{"compound": "hydroxylated anatase TiO2(001), with 4.7 terminal OH per nm²", "system": "surface Ti atom (bonded to 5 O, and to Br of the adsorbate; 1.6 Å below the adsorbate-free surface's top heavy atom; one of 4 alike) beside intact adsorbed HfBr4, coverage 0.78 per nm²", "method": "r²SCAN ΔSCF on r²SCAN+rVV10 geometries", "remark": "its lab check passed, but had no case like this; the real surface's full reconstruction is left out; less sure, as electrons probably drifted into a level that the hole pulls down; less sure for a transition metal in a compound", "EB(Ti 2p3/2) − EB(substrate Ti 2p3/2) [eV]": -0.50, "final-state term of ΔEB(Ti 2p3/2) relative to the substrate peak [eV]": 0.01}